{"compound": "dissociation of adsorbed Si₃H₈ into adsorbed SiH₃SiHSiH₃ and H on the Si-terminated C54-TiSi₂(111) surface precovered with 3.7 N(CH₃)₂/nm²", "system": "1.36 nm² surface supercell", "method": "harmonic transition-state theory on r²SCAN+rVV10//rev-vdW-DF2", "remark": "the same calculation in rev-vdW-DF2 missed its lab check on clean surfaces' barriers; an adsorbed state may be short-lived; it may split as it lands; the layer rearranges into a higher form than its reference, and a lower one may exist", "log10 of the forward rate constant in s⁻¹ (200 °C)": 5.5, "log10 of the forward rate constant in s⁻¹ (300 °C)": 6.4, "log10 of the forward rate constant in s⁻¹ (400 °C)": 7.1}
{"compound": "surface reaction Al(CH₃)₂ClI* + Cu* → Al(CH₃)ClI* + Cu(CH₃)* on θ-CuAl₂(101) with a mixed Al/Cu surface termination", "method": "harmonic transition-state theory on r²SCAN+rVV10//rev-vdW-DF2", "remark": "the same calculation in rev-vdW-DF2 missed its lab check on barriers", "log10 of the forward rate constant in s⁻¹ (200 °C, per site at unit coverages)": -1.8, "log10 of the forward rate constant in s⁻¹ (300 °C, per site at unit coverages)": 0.6, "log10 of the forward rate constant in s⁻¹ (400 °C, per site at unit coverages)": 2.3, "log10 of the backward rate constant in s⁻¹ (300 °C, per site at unit coverages)": -1.7}
{"compound": "reaction SiH* → H* + Si* on Si/Ti-terminated Ti5Si3(0001)", "method": "harmonic transition-state theory on optB88-vdW//rev-vdW-DF2", "remark": "the same calculation in rev-vdW-DF2 missed its lab check on barriers; the program warned about an electronic state; the barrier may be too low, as DFT didn't follow the whole path", "log10 of the forward rate constant in s⁻¹ (200 °C)": 10.3, "log10 of the forward rate constant in s⁻¹ (300 °C)": 10.7, "log10 of the forward rate constant in s⁻¹ (400 °C)": 11.1, "log10 of the backward rate constant in s⁻¹ (300 °C, per site at unit coverages)": 3.3}
{"compound": "reaction Ir(MeCp)(chd)* → Ir(chd)* + (MeCp)* on Ir(211) precovered with 7.7 CO per nm²", "system": "1.82 nm² cell, chd: 1,3-cyclohexadiene", "method": "harmonic transition-state theory on optB88-vdW//rev-vdW-DF2", "remark": "the same calculation in rev-vdW-DF2 missed its lab check on clean surfaces' barriers; an adsorbate's ring lies on the surface, and has nearly left its metal; may be too fast, as any rise to the separated fragments isn't counted", "log10 of the forward rate constant in s⁻¹ (200 °C)": 11.6, "log10 of the forward rate constant in s⁻¹ (300 °C)": 11.9, "log10 of the forward rate constant in s⁻¹ (400 °C)": 12.1}
{"compound": "reaction Ru(cymene)(tmm)* → Ru(cymene)* + tmm* on Ru(0001) precovered with 10.1 H per nm²", "system": "1.59 nm² cell, cymene: p-cymene, tmm: trimethylenemethane", "method": "harmonic transition-state theory on r²SCAN+rVV10//rev-vdW-DF2", "remark": "the same calculation in rev-vdW-DF2 missed its lab check on clean surfaces' barriers; the search may have missed a lower arrangement of the layer; the path may rise further; only an estimate, as no saddle converged; may be too fast, as any rise to the separated fragments isn't counted", "log10 of the forward rate constant in s⁻¹ (200 °C)": 9.6, "log10 of the forward rate constant in s⁻¹ (300 °C)": 10.2, "log10 of the forward rate constant in s⁻¹ (400 °C)": 10.6}
{"compound": "reaction Ti(CH3)Cl3* → Ti(CH2)Cl3* + H* on Al-terminated γ-TiAl(110) precovered with 8.8 CH3 per nm²", "system": "1.37 nm² surface supercell", "method": "harmonic transition-state theory on optB88-vdW//rev-vdW-DF2", "remark": "the same calculation in rev-vdW-DF2 missed its lab check on clean surfaces' barriers; the surface itself rearranges; the layer has a lower arrangement that the search missed; the search may have missed a lower arrangement of the layer; may include a further rebuilding of the surface; the layer is metastable; only an estimate, as no saddle converged; may be too fast, as any rise to the separated fragments isn't counted", "log10 of the forward rate constant in s⁻¹ (200 °C)": 1.0, "log10 of the forward rate constant in s⁻¹ (300 °C)": 3.1, "log10 of the forward rate constant in s⁻¹ (400 °C)": 4.6}
{"compound": "Si₃H₈* dissociation to SiH₃SiH₂SiH₂* + H* over Si-precovered, Si-terminated NiSi₂(111) (15.6 adatoms/nm²)", "system": "1.15 nm² surface supercell", "method": "harmonic transition-state theory on rev-vdW-DF2", "remark": "this method missed its lab check on clean surfaces' barriers", "log10 of the forward rate constant in s⁻¹ (200 °C)": 4.8, "log10 of the forward rate constant in s⁻¹ (300 °C)": 6.1, "log10 of the forward rate constant in s⁻¹ (400 °C)": 6.9, "log10 of the reaction probability per collision from the gas (300 °C)": -6.7}
{"compound": "reaction Ti(C6H6)2* → Ti(cyclo[CCHCHCHCHCH])(C6H6)* + H* on N/Ti-terminated TiN(100)", "method": "harmonic transition-state theory on RPBE//rev-vdW-DF2", "remark": "the barrier may be too low, as DFT didn't follow the whole path; the reactant is unbound in this method, so this means little", "log10 of the forward rate constant in s⁻¹ (200 °C)": 3.2, "log10 of the forward rate constant in s⁻¹ (300 °C)": 4.8, "log10 of the forward rate constant in s⁻¹ (400 °C)": 6.0}
{"compound": "reaction Hf(N(CH3)2)2Cp(NH)* → Hf(HN(CH3)2)(N(CH3)2)CpN* on Hf/N-terminated HfN(100)", "method": "harmonic transition-state theory on rev-vdW-DF2", "remark": "this method missed its lab check on barriers; the barrier may be far too high, as the path may not begin at the reactant's lowest pose; further bonds break past the saddle", "log10 of the forward rate constant in s⁻¹ (200 °C)": -9.9, "log10 of the forward rate constant in s⁻¹ (300 °C)": -5.6, "log10 of the forward rate constant in s⁻¹ (400 °C)": -2.7, "log10 of the backward rate constant in s⁻¹ (300 °C)": 2.2}
{"compound": "AlH(CH₃)F* → Al(CH₃)F* + H* on Al/Ru-terminated RuAl(110)", "method": "harmonic transition-state theory on RPBE//rev-vdW-DF2", "log10 of the forward rate constant in s⁻¹ (200 °C)": 11.4, "log10 of the forward rate constant in s⁻¹ (300 °C)": 11.7, "log10 of the forward rate constant in s⁻¹ (400 °C)": 12.0, "log10 of the backward rate constant in s⁻¹ (300 °C, per site at unit coverages)": 13.1, "log10 of the reaction probability per collision from the gas (300 °C)": 0.0}
{"compound": "surface decomposition of SiBr₂Cl* to SiBrCl* + Br* on the Si termination of Mo₅Si₃(110)", "method": "harmonic transition-state theory on RPBE//rev-vdW-DF2", "remark": "the saddle has no imaginary mode on a rigid slab; the saddle is mainly another motion than the bond's breaking", "log10 of the forward rate constant in s⁻¹ (200 °C)": 11.6, "log10 of the forward rate constant in s⁻¹ (300 °C)": 11.8, "log10 of the forward rate constant in s⁻¹ (400 °C)": 11.9, "log10 of the backward rate constant in s⁻¹ (300 °C, per site at unit coverages)": 2.9}
{"compound": "*ZnI₂ → *ZnI + *I over Mo(110)", "method": "harmonic transition-state theory on rev-vdW-DF2", "remark": "this method missed its lab check on barriers; a bond is so stretched that an adsorbate may be little more than its pieces", "log10 of the forward rate constant in s⁻¹ (200 °C)": 11.8, "log10 of the forward rate constant in s⁻¹ (300 °C)": 11.9, "log10 of the forward rate constant in s⁻¹ (400 °C)": 11.9, "log10 of the backward rate constant in s⁻¹ (300 °C, per site at unit coverages)": 8.4}
{"compound": "CH₂CH* dissociation to CH₂* + CH* on Ni₂Al₃(10-11)-Al", "method": "harmonic transition-state theory on r²SCAN+rVV10//rev-vdW-DF2", "remark": "the same calculation in rev-vdW-DF2 missed its lab check on barriers", "log10 of the forward rate constant in s⁻¹ (200 °C)": 3.0, "log10 of the forward rate constant in s⁻¹ (300 °C)": 4.9, "log10 of the forward rate constant in s⁻¹ (400 °C)": 6.3, "log10 of the backward rate constant in s⁻¹ (300 °C, per site at unit coverages)": -7.0}
{"compound": "the reaction SiCl4* → SiCl3* + Cl* on Si-terminated tetragonal MoSi2(112) precovered with 8.1 Cl per nm²", "system": "1.24 nm² cell", "method": "harmonic transition-state theory on optB88-vdW//rev-vdW-DF2", "remark": "the same calculation in rev-vdW-DF2 missed its lab check on clean surfaces' barriers; the surface itself rearranges; the layer has a lower arrangement that the search missed; the saddle has no imaginary mode on a rigid slab; the layer rearranges into a higher form than its reference, and a lower one may exist; may include a further rebuilding of the surface; the saddle is mainly another motion than the bond's breaking; may be too fast, as any rise to the separated fragments isn't counted", "log10 of the forward rate constant in s⁻¹ (200 °C)": -14.5, "log10 of the forward rate constant in s⁻¹ (300 °C)": -9.9, "log10 of the forward rate constant in s⁻¹ (400 °C)": -6.6}
{"compound": "reaction Ni(CH2CHCH2)(Cp)* → Ni(CH2CCH2)(Cp)* + H* on Ni-terminated δ-Ni2Si(100) (axes b < a < c) precovered with 1.9 CH2CHCH2 per nm²", "system": "1.05 nm² surface supercell", "method": "harmonic transition-state theory on rev-vdW-DF2", "remark": "this method missed its lab check on clean surfaces' barriers; the layer rearranges into a higher form than its reference, and a lower one may exist; an adsorbate's ring lies on the surface, and has nearly left its metal; close to its periodic image, so may depend on the cell's size; DFT didn't follow the whole path; may be too fast, as any rise to the separated fragments isn't counted", "log10 of the forward rate constant in s⁻¹ (200 °C)": 1.9, "log10 of the forward rate constant in s⁻¹ (300 °C)": 3.9, "log10 of the forward rate constant in s⁻¹ (400 °C)": 5.3}
{"compound": "the reaction AlH3(N(CH3)3)* → AlH3* + N(CH3)3* on Al/Co-terminated CoAl(110) precovered with 6.6 Cl per nm²", "system": "0.91 nm² cell", "method": "harmonic transition-state theory on rev-vdW-DF2", "remark": "this method missed its lab check on clean surfaces' barriers; the layer rearranges into a higher form than its reference, and a lower one may exist; no saddle was found on the path; may be too fast, as any rise to the separated fragments isn't counted", "log10 of the forward rate constant in s⁻¹ (200 °C)": 6.2, "log10 of the forward rate constant in s⁻¹ (300 °C)": 8.0, "log10 of the forward rate constant in s⁻¹ (400 °C)": 9.2}
{"compound": "the reaction CH3NCCH2* → CH2CNCH2* + H* on Al/Cu-terminated η2-CuAl(001) (axes b < c < a)", "method": "harmonic transition-state theory on rev-vdW-DF2", "remark": "this method missed its lab check on barriers; the barrier may be too low, as DFT didn't follow the whole path", "log10 of the forward rate constant in s⁻¹ (200 °C)": -1.6, "log10 of the forward rate constant in s⁻¹ (300 °C)": 0.9, "log10 of the forward rate constant in s⁻¹ (400 °C)": 2.7, "log10 of the backward rate constant in s⁻¹ (300 °C, per site at unit coverages)": 5.2, "log10 of the reaction probability per collision from the gas (300 °C)": 0.0}
{"compound": "step Al(CH₃CH(CH₂)CH₃)3* ⟶ Al(CH₃CH(CH₂)CH₃)2* + CH₃CH(CH₂)CH₃* over Al/Sc-terminated Al₃Sc(111) bearing 5.4 × 10¹⁴ I atoms cm⁻²", "system": "2.03 nm² surface supercell", "method": "harmonic transition-state theory on RPBE//rev-vdW-DF2", "remark": "the saddle has no imaginary mode on a rigid slab; may be too fast, as any rise to the separated fragments isn't counted; the reactant is unbound in this method, so this means little", "log10 of the forward rate constant in s⁻¹ (200 °C)": -5.4, "log10 of the forward rate constant in s⁻¹ (300 °C)": -2.4, "log10 of the forward rate constant in s⁻¹ (400 °C)": -0.3}
{"compound": "*HCOOH → *CHOH + *O on Rh(211) predosed with chlorine to 5.6 atoms nm⁻²", "system": "1.07 nm² surface supercell", "method": "harmonic transition-state theory on rev-vdW-DF2", "remark": "this method missed its lab check on clean surfaces' barriers; the barrier may be too high, as the path starts above the reactants' lowest state", "log10 of the forward rate constant in s⁻¹ (200 °C)": -4.7, "log10 of the forward rate constant in s⁻¹ (300 °C)": -1.8, "log10 of the forward rate constant in s⁻¹ (400 °C)": 0.2, "log10 of the backward rate constant in s⁻¹ (300 °C, per site at unit coverages)": 5.4, "log10 of the reaction probability per collision from the gas (300 °C, if the layer doesn't block it)": -13.8}
{"compound": "the reaction Ta(NH2)Cp2* → Ta(NH2)(Cp)* + (Cp)* on N-terminated ε-TaN(10-11)", "method": "harmonic transition-state theory on RPBE//rev-vdW-DF2", "log10 of the forward rate constant in s⁻¹ (200 °C)": 11.3, "log10 of the forward rate constant in s⁻¹ (300 °C)": 11.7, "log10 of the forward rate constant in s⁻¹ (400 °C)": 11.9, "log10 of the backward rate constant in s⁻¹ (300 °C, per site at unit coverages)": 4.9}
{"compound": "the reaction AlH2(dmap)* → AlH2* + dmap* on Al-terminated NiAl(100)", "system": "dmap: 1-dimethylamino-2-propoxide", "method": "harmonic transition-state theory on r²SCAN+rVV10//rev-vdW-DF2", "remark": "the same calculation in rev-vdW-DF2 missed its lab check on barriers; only an estimate, as no saddle converged", "log10 of the forward rate constant in s⁻¹ (200 °C)": -6.3, "log10 of the forward rate constant in s⁻¹ (300 °C)": -2.8, "log10 of the forward rate constant in s⁻¹ (400 °C)": -0.3, "log10 of the backward rate constant in s⁻¹ (300 °C, per site at unit coverages)": 0.6, "log10 of the reaction probability per collision from the gas (300 °C)": 0.0}
{"compound": "the reaction SiHCl3* → SiCl3* + H* on Co/Si-terminated CoSi(100) precovered with 2.6 acac per nm²", "system": "1.56 nm² cell, acac: acetylacetonate", "method": "harmonic transition-state theory on optB88-vdW//rev-vdW-DF2", "remark": "the same calculation in rev-vdW-DF2 missed its lab check on clean surfaces' barriers; a lower path may have been missed; DFT didn't follow the whole path; may be too fast, as any rise to the separated fragments isn't counted", "log10 of the forward rate constant in s⁻¹ (200 °C)": 1.9, "log10 of the forward rate constant in s⁻¹ (300 °C)": 3.5, "log10 of the forward rate constant in s⁻¹ (400 °C)": 4.7, "log10 of the reaction probability per collision from the gas (300 °C, if the layer doesn't block it)": -6.8}
{"compound": "PH₃* → PH₂* + H* on Co/Si-terminated CoSi₂(110)", "method": "harmonic transition-state theory on rev-vdW-DF2", "remark": "this method missed its lab check on barriers", "log10 of the forward rate constant in s⁻¹ (200 °C)": 4.4, "log10 of the forward rate constant in s⁻¹ (300 °C)": 5.8, "log10 of the forward rate constant in s⁻¹ (400 °C)": 6.8, "log10 of the backward rate constant in s⁻¹ (300 °C, per site at unit coverages)": 5.6, "log10 of the reaction probability per collision from the gas (300 °C)": 0.0}
{"compound": "ZrF(ads) → Zr(ads) + F(ads) on Si-terminated ZrSi₂(021) in the c < a < b axis setting", "method": "harmonic transition-state theory on optB88-vdW//rev-vdW-DF2", "remark": "the same calculation in rev-vdW-DF2 missed its lab check on barriers", "log10 of the forward rate constant in s⁻¹ (200 °C)": -5.7, "log10 of the forward rate constant in s⁻¹ (300 °C)": -2.6, "log10 of the forward rate constant in s⁻¹ (400 °C)": -0.4, "log10 of the backward rate constant in s⁻¹ (300 °C, per site at unit coverages)": 6.2}